First-principles data

SrLa2Sc2Al2SiO12 (space group I41/acd)
functional: HSE06
calculated electronic band gap: 5.38 eV

hexagonal BaNb$_2$WO$_6$ (space group P$\bar{6}$2m)
functional: r2SCAN
volume: 14.7 Å^3/atom

Cs2Zn5Te6 (space group P-4m2)
functional: r2SCAN+rVV10, for its lowest face
surface formation energy per unit area: 0.17 J/m^2
ionization potential of the surface: 1.19 eV

cubic CdRh$_2$S$_4$ (space group Fd$\bar{3}$m)
functional: r2SCAN
compression modulus: 110 GPa

tetragonal Ba$_2$CuScO$_3$Te (space group P4/nmm)
functional: r2SCAN+rVV10
volume: 18.8 Å^3/atom

Sn3O4 (space group P42/mbc)
functional: r2SCAN+rVV10
formation energy per atom: -1.63 eV per atom

orthorhombic Ca$_2$TaO$_4$(111) surface (space group Pbca)
functional: r2SCAN
vacuum work function: 2.78 eV

tetragonal Hf$_9$Co$_6$Sb$_{10}$ (space group P$\bar{4}$)
functional: r2SCAN+rVV10
volume: 20.9 Å^3/atom

tetragonal MoFe$_3$Pt$_4$ (space group P4/mmm)
functional: r2SCAN
volume: 14.2 Å^3/atom

trigonal Sc$_3$Sb$_2$N$_2$ (space group P$\bar{3}$m1)
functional: r2SCAN
calculated electronic band gap: 0.00 eV

monoclinic Mg$_6$TiO$_8$ (space group C2/m)
functional: HSE06
volume: 9.9 Å^3/atom

hexagonal Li$_2$WN$_2$ (space group P6$_3$/mmc)
functional: r2SCAN
compression modulus: 151 GPa

hexagonal RbSc$_2$Hf$_5$N$_8$ (space group P6$_3$/mmc)
functional: r2SCAN
modulus of rigidity: 123 GPa
tensile modulus: 305 GPa

cubic Sr$_3$SbBr$_3$ (space group I4$_1$32)
functional: r2SCAN
modulus of rigidity: 11 GPa
tensile modulus: 27 GPa

trigonal BiPd$_3$Te$_3$ (space group P3m1)
functional: r2SCAN+rVV10
formation energy per atom: -0.33 eV per atom

rhombohedral CuTaO$_3$ (space group R$\bar{3}$c), V$_\text{O}^{0}$ center
functional: r2SCAN
change in net magnetic moment per vacancy: 0.00 μB

orthorhombic HfV$_2$MoO$_{10}$ (space group Pmn2$_1$)
functional: G0W0 with the Bethe-Salpeter equation (from r2SCAN)
energy of the lowest-lying direct excitonic state at the G₀W₀+BSE level: 3.05 eV
calculated excitonic binding energy entering the optical bandgap: 0.78 eV

monoclinic Ca$_2$Cu$_3$TaO$_6$(010) surface (space group C2/m)
functional: r2SCAN
ionisation energy: 3.26 eV

RbK₃PO₃N (space group P2₁3)
functional: r2SCAN
compression modulus: 30 GPa

cubic Tl$_4$Nb$_4$O$_{13}$ (space group F$\bar{4}$3m)
functional: r2SCAN
calculated electronic band gap: 0.00 eV

tetragonal Sr$_3$LaH$_9$ (space group P4/mmm)
functional: r2SCAN
calculated smallest valence-to-conduction band separation at the same k-point: 2.33 eV

CdP2H (space group P21/c)
functional: r2SCAN
volume: 19.4 Å^3/atom

Cs2Li2ZrS4 (space group P42/mcm)
functional: r2SCAN
compression modulus: 20 GPa

monoclinic ZnGeO$_3$ (space group C2/c)
functional: G0W0 with spin-orbit coupling
calculated electronic band gap: 4.70 eV